First-principles data

We ran DFT (PBEsol) on Nb3Sb (space group #223) and found that its minimum eigenvalue of the electron-phonon resistivity tensor ρ_e-ph at 300 K is 64.79 μΩ cm, its ρ_max/ρ_min over crystal directions is 1.00 and its ρ(300 K) for 8 nm × 8 nm wire is 95.1 μΩ cm.
We ran DFT (PBEsol) on BaRuRhB2 (space group #119) and found that its minimum eigenvalue of the electron-phonon resistivity tensor ρ_e-ph at 300 K is 37.17 μΩ cm, its ρ_max/ρ_min over crystal directions is 10.44, its ρ_ph(77 K) from Ziman's resistivity formula is 6.86 μΩ cm, its temperature coefficient of resistivity (TCR) due to electron-phonon scattering at 300 K is 0.40 % per K, its Drude transport lifetime τ_tr at T = 300 K is 6.5 fs and its DFT-PBEsol intraband plasma frequency is 3.76 eV.
We ran r2SCAN meta-GGA on KGa2Al2 (space group #139) and found that its minimum eigenvalue of the electron-phonon resistivity tensor ρ_e-ph at 300 K is 10.02 μΩ cm, its ρ_max/ρ_min over crystal directions is 4.71, its r2SCAN electron-phonon resistivity at 77 K in the Ziman approximation is 1.87 μΩ cm, its phonon-limited (1/ρ)(dρ/dT) at T = 300 K from r2SCAN is 0.37 % per K, its r2SCAN Drude scattering time τ at 300 K is 15.2 fs and its Drude plasma frequency calculated with r2SCAN is 4.87 eV.
When RhCd2 (space group P4/mmm) is calculated with DFT (PBEsol), the minimum eigenvalue of the electron-phonon resistivity tensor ρ_e-ph at 300 K is 4.60 μΩ cm, the ρ_max/ρ_min over crystal directions is 1.98, the ρ_ph(77 K) from Ziman's resistivity formula is 1.09 μΩ cm, the temperature coefficient of resistivity (TCR) due to electron-phonon scattering at 300 K is 0.35 % per K, the Drude transport lifetime τ_tr at T = 300 K is 30.8 fs and the DFT-PBEsol intraband plasma frequency is 5.37 eV.
When CuAu2 (space group #139) is calculated with DFT (PBEsol), the minimum eigenvalue of the electron-phonon resistivity tensor ρ_e-ph at 300 K is 3.06 μΩ cm, the ρ_max/ρ_min over crystal directions is 1.04, the ρ_ph(77 K) from Ziman's resistivity formula is 0.64 μΩ cm, the temperature coefficient of resistivity (TCR) due to electron-phonon scattering at 300 K is 0.34 % per K, the Drude transport lifetime τ_tr at T = 300 K is 23.3 fs and the DFT-PBEsol intraband plasma frequency is 8.24 eV.
We ran DFT (PBEsol) on Zr3CN2 (space group I4/mmm) and found that its minimum eigenvalue of the electron-phonon resistivity tensor ρ_e-ph at 300 K is 11.53 μΩ cm, its ρ_max/ρ_min over crystal directions is 1.49 and its ρ(300 K) for 8 nm × 8 nm wire is 22.0 μΩ cm.
When LaAlGeH (space group P4/nmm) is calculated with DFT (PBEsol), the minimum eigenvalue of the electron-phonon resistivity tensor ρ_e-ph at 300 K is 31.22 μΩ cm, the ρ_max/ρ_min over crystal directions is 1.26, the ρ_ph(77 K) from Ziman's resistivity formula is 7.05 μΩ cm, the temperature coefficient of resistivity (TCR) due to electron-phonon scattering at 300 K is 0.36 % per K, the Drude transport lifetime τ_tr at T = 300 K is 7.6 fs and the DFT-PBEsol intraband plasma frequency is 4.21 eV.
We ran r2SCAN meta-GGA on ZrGeSb (space group #129) and found that its minimum eigenvalue of the electron-phonon resistivity tensor ρ_e-ph at 300 K is 16.93 μΩ cm, its ρ_max/ρ_min over crystal directions is 4.43, its r2SCAN electron-phonon resistivity at 77 K in the Ziman approximation is 3.39 μΩ cm, its phonon-limited (1/ρ)(dρ/dT) at T = 300 K from r2SCAN is 0.36 % per K, its r2SCAN Drude scattering time τ at 300 K is 10.8 fs and its Drude plasma frequency calculated with r2SCAN is 4.45 eV.
We ran DFT (PBEsol) on Re3Pt (space group #194) and found that its minimum eigenvalue of the electron-phonon resistivity tensor ρ_e-ph at 300 K is 8.20 μΩ cm, its ρ_max/ρ_min over crystal directions is 1.46 and its ρ(300 K) for 8 nm × 8 nm wire is 17.5 μΩ cm.
We ran DFT (PBEsol) on Hf2CP (space group #194) and found that its minimum eigenvalue of the electron-phonon resistivity tensor ρ_e-ph at 300 K is 20.06 μΩ cm, its ρ_max/ρ_min over crystal directions is 3.23, its ρ_ph(77 K) from Ziman's resistivity formula is 2.94 μΩ cm, its temperature coefficient of resistivity (TCR) due to electron-phonon scattering at 300 K is 0.42 % per K, its Drude transport lifetime τ_tr at T = 300 K is 9.2 fs and its DFT-PBEsol intraband plasma frequency is 4.51 eV.
We ran DFT (PBEsol) on SrRh2P2 (space group #139) and found that its minimum eigenvalue of the electron-phonon resistivity tensor ρ_e-ph at 300 K is 33.75 μΩ cm, its ρ_max/ρ_min over crystal directions is 1.02, its ρ_ph(77 K) from Ziman's resistivity formula is 5.48 μΩ cm, its temperature coefficient of resistivity (TCR) due to electron-phonon scattering at 300 K is 0.37 % per K, its Drude transport lifetime τ_tr at T = 300 K is 7.6 fs and its DFT-PBEsol intraband plasma frequency is 4.36 eV.
When PdPtTe2 (space group #160) is calculated with DFT (PBEsol), the minimum eigenvalue of the electron-phonon resistivity tensor ρ_e-ph at 300 K is 12.65 μΩ cm, the ρ_max/ρ_min over crystal directions is 1.92, the ρ_ph(77 K) from Ziman's resistivity formula is 3.18 μΩ cm, the temperature coefficient of resistivity (TCR) due to electron-phonon scattering at 300 K is 0.34 % per K, the Drude transport lifetime τ_tr at T = 300 K is 8.1 fs and the DFT-PBEsol intraband plasma frequency is 6.32 eV.